Crystal, Symmetry, Case, Theory, Remark, Result
silicon, -, "substitutional Au dopant neighboring H at an interstitial site, charge +1, spin 1/2, about C1 symmetry, nucleus: Si with 4 Si at 2.35 to 2.36 Å, 3.8 Å from the atom with the most spin", r2SCAN on HSE06 geometries, -, integrated spin magnetization in the atom's Voronoi volume 0.033 electrons
SiO₂ glass of ordinary density modelled by the bond-switching method, -, "reaction Si-O + NH3 → Si-NH2 + H-O of one molecule with one Si-O bond, one typical bond, r = 1.62 Å, θ(Si–O–Si) = 157°, nearest neighbors of attacked Si: 4 O, of leaving O: 2 Si", PBE0-D3(BJ) on r2SCAN+rVV10 geometries, the glass is a bond-switching model, "computed gamma-point energy gap of the simulation cell before exposure to the molecule 8.31 eV; computed Γ-point band gap of the supercell in the pre-reaction complex 6.76 eV; computed transition-state band gap at Γ 7.00 eV; computed band gap Eg of the simulation cell (Γ point, product) 6.80 eV"
germanium, -, "migration of the Ag interstitial, path: the lowest for long-range travel, charge +1", DFT (PBEsol), the same calculation in r2SCAN missed its lab check, "ΔVm (> 0 if the migration barrier rises under compression) 3.5 Å³; biaxial strain sensitivity of the activation energy for migration, (001) plane, tension positive -17 meV/%; min. dE_m/dε over orientations (uniaxial stress ∥ [110], tensile ε > 0) -21 meV/%; (∂Em/∂ε)_max over orientations, uniaxial stress along [110], tension positive 5 meV/%"
Bi at the Σ3 symmetric tilt boundary with (112) boundary plane and [11̄0] tilt axis in fcc Cu, -, A = 0.63 nm² per solute, DFT (PBEsol), only its sign in r2SCAN was checked against measurements, "solute-induced change in the work of separation per solute atom in the Rice-Wang model, solute staying where cleavage leaves it (negative = embrittling) -1.28 eV"
scandium trialuminide, "Pm3̄m, No. 221", "suspended 0.47 nm diameter [110]-oriented nanowire, modeled as a periodic Al₄Sc₂ cell of 6 atoms", RPBE on rescaled r2SCAN geometries, -, DOS at EF 0.866 states/(eV atom)
"ordinary Zn-O bond in the near-interface region of a-SiO₂ on a-InGaZnO₄, model 2", -, "0.1 Å into the amorphous SiO2 from interface 1, total charge 0, reaction: Zn-O + H2O → Zn-OH + H-O", RPBE, one path at one site in one model; the start is hardly a minimum; not checked against measurements, energy of reaction (final minus initial state) -0.72 eV
reaction CoFCl₂(g) + e⁻ → CoFCl⁺(g) + Cl(g) + 2e⁻, -, -, ωB97M-V//ωB97X-D3(BJ), not checked against measurements, thermodynamic threshold (T = 0 K) 12.72 eV
cobalt, "P6₃/mmc, No. 194", "cleavage along a (0001) plane doped with Ni at Co sites, Ni areal density 4.78 nm⁻², i.e. 1 per 4 in-plane primitive cells, uncharged cell, interlayer spacing 1.98 Å at the cut", DFT (PBEsol), -, cohesive stress at a rigid separation of 0.25 Å 29.5 GPa; cohesive stress at a rigid separation of 0.45 Å 35.7 GPa; cohesive stress at a rigid separation of 0.53 Å 35.9 GPa; cohesive stress at a rigid separation of 0.65 Å 35.2 GPa; cohesive stress at a rigid separation of 0.9 Å 30.2 GPa; cohesive stress at a rigid separation of 1.4 Å 17.8 GPa
amorphous TiO₂ surface with an OH density of 4.1 nm⁻², -, "reaction O-H* + Ru(EtCp)2 → O-Ru(EtCp)* + EtCpH (Ru(EtCp)2 = bis(ethylcyclopentadienyl)ruthenium) at a full inhibitor layer of butylphosphonic acid (bound by BuPO3H2 + OH* → PC4H10O3* + H2O; 3.4 per nm²), 1.46 nm² slab cell, gas phase at 10 Pa", transition-state theory on rev-vdW-DF2//r2SCAN+rVV10, "not checked against measurements; from a constrained structure, not a true saddle; its electronic state is in doubt; one patch of a glass that a learned potential made; the final products' energy is unknown; with estimated vibrations", "log10 of the site-normalised net rate (s⁻¹) at 150 °C, parallel reactions not considered -100.3; log10 of the site-normalised net rate (s⁻¹) at 250 °C, parallel reactions not considered -81.4; log10 of the site-normalised net rate (s⁻¹) at 350 °C, parallel reactions not considered -68.6"
gas-phase dissociative ionization e⁻ + GaMe2(NCO) → GaMe(NCO)⁺ + CH3 + 2 e⁻, -, -, r2SCAN-D4//ωB97X-D3(BJ), not checked against measurements, thermodynamic threshold (T = 0 K) 9.99 eV
the B20 CoSi(001) / 7 atomic planes of N-terminated rock-salt TiN(111) / B20 CoSi(001) junction, -, "listed from the bottom up, matched at 5:12:5 surface cells, strained by up to 2.4%, each crystal's close-packed rows turned from the last one's by 7° then 7°", r2SCAN + Landauer transport, "this method missed its lab check on sharp joins of pure metals; an idealized interface; may not be converged; sensitive to the cell, as the crystal has few channels", spin-up channel area-specific resistance 117 fΩ m²; spin-down specific resistance 209 fΩ m²
low-density amorphous InGaZnO₄ (4.75 g/cm³), -, "Ga atom (bonded to 4 O; 3.06 Å from the defect) at interstitial H (charge -1; as a hydroxyl; nearest metals Ga at 2.4 Å, In at 2.5 Å, In at 2.6 Å, In at 2.8 Å and Ga at 3.0 Å)", HSE06 on r2SCAN geometries, "such values missed their lab check; a learned potential made the glass; it may ionize in a larger cell; metals trap two of the electrons, and in HSE06 such forms are almost never as stable as charge +1", ⁷¹Ga NMR quadrupolar coupling parameter C_Q 17.6 MHz
reaction RuO₃F(g) + e⁻ → RuO₂F⁺(g) + O(g) + 2e⁻, -, -, PBE0-D3(BJ)//ωB97X-D3(BJ), not checked against measurements; the double hybrid and the other functionals disagree; a ground state's spin is unsure, thermodynamic threshold (T = 0 K) 14.00 eV
"dissociative attachment (e + HF → F + H⁻, gas phase)", -, -, ωB97M-V//ωB97X-D3(BJ), not checked against measurements, thermodynamic threshold (T = 0 K) 4.98 eV
reaction AlH(acac)* → Al(acac)* + H* on Ni(111), -, acac: acetylacetonate, harmonic transition-state theory on RPBE//rev-vdW-DF2, -, log10 of the backward rate constant in site⁻¹ s⁻¹ at 300 °C and unit coverages 11.4
hydroxylated monoclinic HfO₂(1̄11) with terminal and bridging OH densities of 2.3 and 2.3 nm⁻² respectively, -, "gain peak (mostly the symmetric C-H stretch of CH3 bonded to N; the higher in wavenumber of 2 such) in the infrared difference spectrum (after less before, reacting groups only, field normal to the surface, 20 cm-1 line width) of the step O-H* + SiMe2(NMe2)2 → O-SiMe2(NMe2)* + HNMe2, computational cell 1.3 nm² in area", r2SCAN+rVV10, such values missed their lab check in r2SCAN+rVV10; the product may have lower forms, vibrational frequency in the harmonic approximation 2996 cm^-1
zinc blende GaN with Zn on 12.5% of the cation sites and Ti on 12.5% of the cation sites, -, "stress-free, one quasi-random Ga36Zn6Ti6N48 cell", HSE06 on r2SCAN+rVV10 geometries, not checked against measurements, E − Ewz -4.4 meV per formula unit
zinc-blende Ge₀.₅Si₀.₅, -, substitutional Gd impurity at the Ge site, DD-RSH-CAM, this method missed its lab check, max. stable charge state q 1 e; q_min (lowest stable charge state) -1 e
gas-phase reaction CH3CCC(CH3)O → CH3C(O)CCCH2 + H, -, -, a collision-limit estimate on CCSD(T)//PBE0-D3(BJ) with Lindemann falloff, not checked against measurements, log10 of the upper limit to the rate constant in s⁻¹ at 300 °C in 100 Pa of N₂ -17.8
alpha-alumina, "R3̄c, No. 167", "substitutional Sn impurity at the Al site, charge 0, spin 1/2, about C3 symmetry, nucleus: O with 4 Al at 1.82 to 2.00 Å, 4.21 Å from the atom with the most spin, mean of 3 alike", r2SCAN on HSE06 geometries, this charge is never the stable one; in a test radical the isotropic part was over 25% off the all-electron value, ¹⁷O isotropic hyperfine coupling constant -8.12 MHz; A_dip(¹⁷O) (A∥ = A_iso + 2A_dip) -0.98 MHz
rs-AlN with 25 cation% Mg and 25 cation% Ti, -, "unstressed, disorder represented by a single Al₂₄Mg₁₂Ti₁₂N₄₈ quasirandom cell", DFT (r2SCAN), the same calculation in r2SCAN+rVV10 missed its lab check, E − Ewz 53.5 meV per formula unit
the reaction Mo(PF3)6(g) + 18 H2(g) → Mo(s) + 6 PH3(g) + 18 HF(g), -, -, r2SCAN+rVV10//rev-vdW-DF2, "this method missed its lab check, putting depositions too far uphill", reaction energy without zero-point or thermal corrections 12.74 eV; ΔG at 200 °C with each gas at 1 bar 8.36 eV; ΔG at 300 °C with each gas at 1 bar 7.22 eV; ΔG at 400 °C with each gas at 1 bar 6.12 eV
2H-tungsten diselenide, "P6₃/mmc, No. 194", "substitutional Mo impurity at the W site neighboring a vacancy on the Se sublattice, 2H phase, at the experimental lattice parameters, q = 0", DFT (r2SCAN), -, average net Bader charge of 2 selenium atoms at a distance of 4.1 Å from the defect centre -0.56 e; average net Bader charge of 2 selenium atoms at a distance of 4.2 Å from the defect centre -0.52 e; average net Bader charge of 2 tungsten atoms at a distance of 4.2 Å from the defect centre 1.08 e; average net Bader charge of 2 selenium atoms at a distance of 4.8 Å from the defect centre -0.52 e
bare W(110), -, "reaction Hf(NMe2)4 → C8H23HfN4* + H* (by C-H scission; Hf(NMe2)4 = tetrakis(dimethylamido)hafnium) at a full inhibitor layer of methoxytrimethylsilane (bound by SiMe3(OMe) → SiC4H11O* + ½ H2; 2.7 per nm²), 1.48 nm² cell, gas at 10 Pa", transition-state theory on r2SCAN+rVV10, not checked against measurements; an unconfirmed saddle; with estimated vibrations, "Arrhenius activation energy referenced to the adsorbed state at 250 °C 0.99 eV; log10 of the frequency factor for reaction of the adsorbed molecule in s⁻¹ at 250 °C 8.5; log k (base 10, k in s⁻¹) for the surface reaction from the adsorbed state at 250 °C -1.0; log10(k_−1/s⁻¹) for the reverse step at 250 °C 8.6; decadic logarithm of the reaction probability per incident molecule at 250 °C -14.8"
Zr₄Al₃, "P6/mmm, No. 191", 0.2 atomic percent excess aluminum, r2SCAN + transition-state theory with r2SCAN vibrations, this method missed its lab check on diffusion in compounds; leaves out a mechanism that could be faster; a lower path may exist, "activation energy for net-transport (non-tracer) diffusion of Zr along the c axis at 300 °C 1.95 eV; lg D of Zr parallel to c at 100 °C, mass-transport diffusivity rather than tracer diffusivity, D in cm² s⁻¹ -29.6; lg D of Zr parallel to c at 300 °C, mass-transport diffusivity rather than tracer diffusivity, D in cm² s⁻¹ -20.4; lg D of Zr parallel to c at 400 °C, mass-transport diffusivity rather than tracer diffusivity, D in cm² s⁻¹ -17.9; D0 of Zr for net transport (not tracer), ∥ c 0.0005 cm²/s; activation volume for net-transport (non-tracer) diffusion of Zr along the c axis 0.42 atomic volumes"
Sc-substituted polar orthorhombic Hf₀.₅Zr₀.₅O₂ with Sc on 12.5% of cation sites and 3.12% of the O sites vacant to compensate it, -, "stress-free, one SQS (Hf₁₄Zr₁₄Sc₄O₆₂), homogeneous switching, polar layers become spacers and spacers become polar", DFT (LDA), the same calculation in r2SCAN+rVV10 missed its lab check; real films switch at far lower fields, "theoretical intrinsic coercivity from the steepest slope of the polarization-reversal path, forward 10.4 MV/cm; intrinsic Ec from the steepest slope of the path (backward) 4.5 MV/cm"
V_N near the Si₂N₂O/Si(001) interface, -, "0.4 Å into Si from interface 2, 3-fold Si-coordinated site", hybrid DFT (HSE06), one site in one model; a metastable level; this method missed its lab check, ε_vert(0→-1) − EV(Si) 1.36 eV; lattice relaxation energy following the vertical 0 → -1 transition 0.32 eV; ε_vert(-1→0) − EV(Si) 0.81 eV; lattice relaxation energy following the vertical -1 → 0 transition 0.23 eV; configuration-coordinate difference ΔQ between the 0 and -1 charge states 1.9 amu^½ Å
"indium gallium oxide (amorphous, 2 In per 1 Ga)", -, "In atom (with a share of the trapped electrons; neighbours O at 2.14, 2.18, 2.32, 2.33 and 2.36 Å; nearest metal Ga at 2.64 Å; 5.54 Å from the defect) at an O vacancy holding one H (charge -1; as H on metal; the missing O was bonded to 2 In and 1 Ga; nearest metals In at 1.8 Å, In at 2.2 Å, Ga at 2.9 Å, Ga at 3.2 Å and Ga at 3.2 Å)", r2SCAN ΔSCF, "not checked against measurements; a learned potential made the glass; it may ionize in a larger cell; metals trap two of the electrons, and in HSE06 such forms are almost never as stable as charge +1; without the cell's charged background, about 0.2 eV higher per unit of positive charge", ΔBE(In 3d) relative to the In mean in the defect-free film -0.63 eV
argutite (germanium dioxide), -, "substitutional N impurity at the O site, charge +2, spin 1/2, about C1 symmetry, nucleus: Ge with 5 O at 1.76 to 2.18 Å and 1 N at 1.86 Å, 1.86 Å from the atom with the most spin", hybrid DFT (HSE06), "this charge is never the stable one; the sign means little, as η is near 1", ⁷³Ge quadrupolar coupling constant 32.0 MHz; EFG asymmetry parameter η 0.93
amorphous In-Ga-Zn oxide (In:Ga:Zn = 10:1:1), -, "Ga atom (bonded to 4 O; 3.20 Å from the defect) at interstitial H (charge +1; as a hydroxyl; nearest metals In at 2.6 Å, In at 2.6 Å, In at 3.0 Å, In at 3.1 Å and In at 3.2 Å)", LAK on r2SCAN geometries, "such values missed their lab check; a learned potential made the glass; includes a lasting rearrangement of the glass; the sign means little, as η is near 1", ⁷¹Ga NMR quadrupolar coupling parameter C_Q -15.3 MHz
single Ir adatom at an A-type step on Ir(111) with Cu in every other edge site, -, -, RPBE, the added element's arrangement is assumed, "energy change for attachment to the step from the lower terrace, relative to the terrace site -1.030 eV"
Pb-substituted polar orthorhombic Hf₀.₅Zr₀.₅O₂ with Pb on 9.38% of cation sites and 4.69% of the O sites vacant to compensate it, -, "stress-free, one SQS (Zr₁₅Hf₁₄Pb₃O₆₁), homogeneous switching, polar layers become spacers and spacers become polar", DFT (PBEsol), not checked against measurements, "polarisation switching barrier 48.6 meV per formula unit; ΔE(reversed − initial), same dopant site occupancy 44.7 meV per formula unit; Ps along c (ΔP/2) 41.3 μC/cm2"